First-principles data

formula, space group, case, method, remark, result
amorphous HfO2 with 6.7 OH per nm², -, "Si atom (bonded to 2 C and 2 Cl, and to O of the surface) of intact adsorbed SiMe2Cl2, coverage 0.84 per nm²", r2SCAN ΔSCF on r2SCAN+rVV10 geometries, "not checked against measurements; one small patch, and a learned potential made the glass; at best metastable, as a reacted form is lower; a bond of the surface opens", core-level Si 2p3/2 binding-energy shift (relative to Si bonded to 2 C and 2 Cl in gaseous SiMe2Cl2) -1.69 eV; initial-state part of the Si 2p3/2 shift (relative to Si bonded to 2 C and 2 Cl in gaseous SiMe2Cl2) -0.52 eV; final-state (screening) part of the Si 2p3/2 shift (relative to Si bonded to 2 C and 2 Cl in gaseous SiMe2Cl2) -1.17 eV
bilayer of GaSe-type Ga2SSe (S-Ga-Ga-Se from the bottom) on HfS2 in AbC BccB stacking, -, "stacking sequence read from the bottom up, capital letters denote anions, lattice-matched by strain", rev-vdW-DF2 with spin-orbit coupling, not checked against measurements, valence band maximum at the Γ point with respect to the top-surface vacuum level -5.940 eV; contribution of layer 1 from the bottom to the valence band maximum 0.00 %; contribution of layer 2 from the bottom to the valence band maximum 100 %; M-point conduction-band minimum (CBM) measured from the upper-surface vacuum level -5.045 eV; CBM weight on layer 1 from the bottom 99 %; CBM weight on layer 2 from the bottom 1 %
oxygen vacancy near the Al2SiO5/GaN(0001) interface, -, depth 1.1 Å in a-Al2SiO5 from interface 2 with the N face (000-1) of GaN, TASK, one site in one model; a lower structure may be missing; the same calculation in HSE06 missed its lab check, "Et − Ev (+2/0), GaN 2.05 eV"
(30-31)[1-210] STGB in hcp Hf, -, -, r²SCAN, -, maximum interstitial hole radius (hole center to nearest nucleus) 2.44 Å
bare β-Si3N4(0001), -, "Pt atom (in C8H12Pt; bonded to 3 C, and to N of the surface) of reacted Pt(MeCp)Me3 (split into C9H15Pt (on N and Si) and H (on N)), coverage 0.67 per nm²", HSE06 ΔSCF on r2SCAN+rVV10 geometries, "its lab check passed, but had no case like this; the surface is metastable, as it has a lower form; its calibration, in a metal, may not carry over; other products may be lower; less sure for a transition metal in a compound", BE(Pt 4f7/2) relative to E_vac of the surface prior to adsorption (single-line experimental calibration) 78.93 eV
W–O bond cleavage in WO2(OH)-OWO2OH (a cluster model of WO3) by HF in aqueous solution, -, "2 added explicit waters, c(etchant) = 1 mol/L, via initial addition of the new group to the metal", ωB97M-V/C-PCM//B3LYP-D4, "this method missed its lab check; a lower path may exist; rough, as its top isn't a saddle; the metal has fewer neighbors than in many solids, so may react far more easily than its film; the metal may hold too few waters; ωB97M-V's barriers on metals are below measured ones; forms with a further bridge, which can be much lower, were left out", maximum Gibbs energy rise from the reactants or any minimum to a later transition state at 25 °C 50.1 kJ/mol; decadic logarithm of the Eyring–Polanyi rate per bond in s⁻¹ at 25 °C with etchant at 1 mol dm⁻³ 4.0
bond scission in SiH3F* yielding SiH2F* + H* on Si-terminated HfSi(210) (axes chosen so that b < c < a), -, -, RPBE//rev-vdW-DF2, -, "activation barrier relative to the adsorbed reactant 0.32 eV; Ea,app (from the gas-phase reactant) -0.45 eV"
Cl on O's site in amorphous In-Zn oxide (In:Zn = 1:1), -, mean over sites, r²SCAN, "a learned potential made the glass; not checked against measurements; the sites that gave a value needn't be typical; some of the neutral vacancies are shallow in r2SCAN, and may ionise in a larger cell", "Fermi level, counted upwards from the conduction band minimum, at which the ion takes two electrons and parts into a neutral O vacancy and a distant ion (charge +1) 0.87 eV"
In2O3 in the Ia-3 structure with 3.12% substitution of In by Mo (9.5×10²⁰ cm⁻³), -, "charge-neutral periodic doping, site bonded to 6 oxygen atoms, cell fixed to the undoped r2SCAN lattice, dopant site symmetry -3, no spin-orbit interaction", TASK on r2SCAN geometries, "not checked against measurements; another form is close in energy, and other methods may prefer it", "energy shift upon doping of the lowest majority-spin level of the split conduction band minimum -0.278 eV; spectral weight of the lowest sublevel of the split conduction band edge (majority spin) 12 %; ΔE on doping (2nd-lowest sublevel of the split CB edge, majority spin) 0.100 eV; second-lowest split CB-edge level spectral weight, majority spin 86 %"
defect-free O site near the interface of a-SiO2 on the β-Ga2O3(-201) surface, -, "5.7 Å into the amorphous SiO2 from interface 1, total charge +1, reaction: O-H → H on another O, sought towards the channel's middle", r²SCAN, one path at one site in one model; not checked against measurements, forward energy barrier 1.18 eV; reverse energy barrier 0.98 eV; energy of the final state relative to the initial state 0.20 eV
α-cristobalite SiO2(101) with 4.9 single silanols per nm², -, "band of the Si-O stretch of OH bonded to Si (the higher in wavenumber of 2 such; one mode per cell) at the reacting site after the step O-SiH3* + H2O → O-SiH2(OH)* + H2 (earlier: SiH3(NiPr2) binds at O-H and loses NiPr2 as HNiPr2), 1.6 nm² cell", GGA-PBEsol, "not checked against measurements; the product may have lower forms; rough, from few k-points", "infrared band strength per cell, summed over the two in-plane axes 82 km/mol"
indium phosphide InP, "F-43m, No. 216", "V_P defect at the 30° Shockley partial with In core, Burgers vector 1/6⟨112⟩, line along ⟨110⟩, glide plane (111), core structure: glide set, with its core atoms paired along the line, one defect per 16.7 Å of line", r²SCAN, "this method missed its lab check in Si; the core shifts or is rebuilt, so it depends on the defects' spacing; includes the potential of a charged line, which depends on the cell", "defect–dislocation binding energy for q = +1, positive for attraction 1.09 eV; defect–dislocation binding energy for q = -1, positive for attraction 1.00 eV"
titanium silicide TiSi, "Pnma, No. 62", rearranged defect that replaces one Ti with B, GGA-PBEsol, not checked against measurements, formation energy relative to that of interstitial B next to a vacancy of Ti -0.43 eV
a-InZnO (In:Zn = 1:3), -, "O atom (neighbours Zn at 1.86 Å (which has 3 O), Zn at 1.95 Å (4 O), Zn at 2.02 Å (4 O), Zn at 2.12 Å (5 O); 2.69 Å from the defect) at an O vacancy (charge +2; the missing O was bonded to 1 In and 3 Zn; nearest metals Zn at 2.2 Å, Zn at 2.4 Å, Zn at 2.4 Å, In at 2.6 Å and Zn at 3.1 Å)", r2SCAN with a full core hole, such values missed their lab check; a learned potential made the glass, O K-edge absorption onset shift relative to the same atom without the defect -0.14 eV; centre-of-gravity shift of the O K-edge absorption spectrum with respect to the same atom in the defect-free cell 0.58 eV
Ag at the fcc Ir Σ5 (310)[001] symmetric tilt GB, -, "solute on the Ir site 1.8 Å away from the interface plane, boundary area of 0.94 nm² per solute atom", r²SCAN, this method missed its lab check, "solute segregation energy, referenced to a substitutional site in bulk Ir (negative values favour segregation) -0.09 eV"
amorphous In-Zn oxide (In:Zn = 2:1), -, "Zn atom (neighbours O at 2.05, 2.10, 2.10 and 2.23 Å; H at 1.70 Å; nearest metal Zn at 2.80 Å; 1.7 Å from the defect) at an O vacancy holding one H (charge -1; as H on metal; the missing O was bonded to 2 In and 1 Zn; nearest metals In at 1.4 Å, In at 2.0 Å, Zn at 3.1 Å, Zn at 3.2 Å and In at 3.7 Å)", HSE06 on r2SCAN geometries, "such values missed their lab check; a learned potential made the glass; metals trap two of the electrons, and in HSE06 such forms are almost never as stable as charge +1; includes a lasting rearrangement of the glass; the sign means little, as η is near 1", ⁶⁷Zn quadrupolar coupling constant C_Q -9.7 MHz; electric field gradient asymmetry parameter 0.94